{"compound": "orthorhombic BaMg5Au3", "space_group": "No. 63", "method": "DFT-r2SCAN", "resistivity times mean free path along worst axis [×10⁻¹⁶ Ω m²]": 28.9}
{"compound": "tetragonal SrRuIrGe2", "space_group": "No. 119", "method": "DFT-r2SCAN", "resistivity times mean free path along worst axis [×10⁻¹⁶ Ω m²]": 23.3}
{"compound": "orthorhombic ordered YZnGe0.5Si0.5", "space_group": "No. 59", "method": "DFT-r2SCAN", "resistivity times mean free path along worst axis [×10⁻¹⁶ Ω m²]": 20.9}
{"compound": "rhombohedral ordered Sr0.5Ca0.5Sn3", "space_group": "No. 166", "method": "DFT-r2SCAN", "resistivity times mean free path along worst axis [×10⁻¹⁶ Ω m²]": 30.1}
{"compound": "orthorhombic BaPdSn2", "space_group": "No. 63", "method": "DFT-r2SCAN", "resistivity times mean free path along worst axis [×10⁻¹⁶ Ω m²]": 33.9}
{"compound": "orthorhombic Ag2Au5Ga", "space_group": "No. 55", "method": "DFT-r2SCAN", "resistivity times mean free path along worst axis [×10⁻¹⁶ Ω m²]": 16.3}
{"compound": "monoclinic MnPdRhSe4", "space_group": "No. 8", "method": "DFT-r2SCAN", "resistivity times mean free path along worst axis [×10⁻¹⁶ Ω m²]": 59.0}
{"compound": "orthorhombic CoSn4", "space_group": "No. 68", "method": "DFT-r2SCAN", "resistivity times mean free path along worst axis [×10⁻¹⁶ Ω m²]": 22.4}
{"compound": "tetragonal La2YGaN", "space_group": "No. 123", "method": "DFT-r2SCAN", "resistivity times mean free path along worst axis [×10⁻¹⁶ Ω m²]": 24.1}
{"compound": "orthorhombic Ca2RhIrGe4", "space_group": "No. 38", "method": "DFT-r2SCAN", "resistivity times mean free path along worst axis [×10⁻¹⁶ Ω m²]": 22.5}
{"compound": "MgZn2Al", "space_group": "Cmcm", "method": "DFT-r2SCAN", "resistivity times mean free path along worst axis [×10⁻¹⁶ Ω m²]": 24.2}
{"compound": "orthorhombic Y3Pd2Zn9", "space_group": "No. 71", "method": "DFT-r2SCAN", "resistivity times mean free path along worst axis [×10⁻¹⁶ Ω m²]": 30.3}
{"compound": "tetragonal La9AlSn2", "space_group": "No. 123", "method": "DFT-r2SCAN", "resistivity times mean free path along worst axis [×10⁻¹⁶ Ω m²]": 15.6, "spin polarisation of current [%]": 0.0}
{"compound": "monoclinic Cr2Ni6Pd", "space_group": "No. 12", "method": "DFT-r2SCAN", "resistivity times mean free path along worst axis [×10⁻¹⁶ Ω m²]": 16.4}
{"compound": "tetragonal SrLaMg2Ni", "space_group": "No. 123", "method": "DFT-r2SCAN", "resistivity times mean free path along worst axis [×10⁻¹⁶ Ω m²]": 30.4}
{"compound": "tetragonal MoZnSn4", "space_group": "No. 140", "method": "DFT-r2SCAN", "resistivity times mean free path along worst axis [×10⁻¹⁶ Ω m²]": 26.3, "spin polarisation of current [%]": -25}
{"compound": "Sr3Ca7Pd4", "space_group": "C2/m", "method": "DFT-r2SCAN", "resistivity times mean free path along worst axis [×10⁻¹⁶ Ω m²]": 41.1}
{"compound": "tetragonal CePd2GeSi", "space_group": "No. 107", "method": "DFT-r2SCAN", "resistivity times mean free path along worst axis [×10⁻¹⁶ Ω m²]": 20.0}
{"compound": "monoclinic BaAgMnSe3", "space_group": "No. 11", "method": "DFT-r2SCAN", "resistivity times mean free path along worst axis [×10⁻¹⁶ Ω m²]": 351, "spin polarisation of current [%]": 95}
{"compound": "TiRu4Sn3", "space_group": "I4/mmm", "method": "DFT-r2SCAN", "resistivity times mean free path along worst axis [×10⁻¹⁶ Ω m²]": 77.7}
{"compound": "Y3Ni2Ge2", "space_group": "Immm", "method": "DFT-r2SCAN", "resistivity times mean free path along worst axis [×10⁻¹⁶ Ω m²]": 46.1}
{"compound": "monoclinic ZnIn6Sn2", "space_group": "No. 12", "method": "DFT-r2SCAN", "resistivity times mean free path along worst axis [×10⁻¹⁶ Ω m²]": 12.5}
{"compound": "orthorhombic La4CuSn8", "space_group": "No. 25", "method": "DFT-r2SCAN", "resistivity times mean free path along worst axis [×10⁻¹⁶ Ω m²]": 83.2}
{"compound": "tetragonal plutonium disilicide", "space_group": "No. 141", "method": "DFT-r2SCAN", "resistivity times mean free path along worst axis [×10⁻¹⁶ Ω m²]": 54.4}
{"compound": "orthorhombic La2Zn3Ge", "space_group": "No. 69", "method": "DFT-r2SCAN", "resistivity times mean free path along worst axis [×10⁻¹⁶ Ω m²]": 40.9, "spin polarisation of current [%]": 29}
{"compound": "tetragonal SrNi4Ge2", "space_group": "No. 140", "method": "DFT-r2SCAN", "resistivity times mean free path along worst axis [×10⁻¹⁶ Ω m²]": 18.0}
{"compound": "trigonal YPt2CuSi2", "space_group": "No. 164", "method": "DFT-r2SCAN", "resistivity times mean free path along worst axis [×10⁻¹⁶ Ω m²]": 26.1}
{"compound": "monoclinic MnCo3P4", "space_group": "No. 6", "method": "DFT-r2SCAN", "resistivity times mean free path along worst axis [×10⁻¹⁶ Ω m²]": 44.8, "spin polarisation of current [%]": 47}
{"compound": "hexagonal Mg7In4", "space_group": "No. 187", "method": "DFT-r2SCAN", "resistivity times mean free path along worst axis [×10⁻¹⁶ Ω m²]": 26.3}
{"compound": "monoclinic ordered W0.75Mo2.25Ge", "space_group": "No. 6", "method": "DFT-r2SCAN", "resistivity times mean free path along worst axis [×10⁻¹⁶ Ω m²]": 12.1}
{"compound": "tetragonal Nb2FeCoIr2Zn2", "space_group": "No. 115", "method": "DFT-r2SCAN", "resistivity times mean free path along worst axis [×10⁻¹⁶ Ω m²]": 26.3}
{"compound": "orthorhombic La2Ni5Cu5", "space_group": "No. 47", "method": "DFT-r2SCAN", "resistivity times mean free path along worst axis [×10⁻¹⁶ Ω m²]": 19.3}